Computed values

| Formula | Symmetry | Case | Theory | Remark | Highest zone-center phonon frequency [cm-1] |
|---|---|---|---|---|---|
| Sn3Si5 | P-43m | uniaxially strained by -2.4% along [111] | DFT (PBEsol) | without LO-TO splitting | 441 |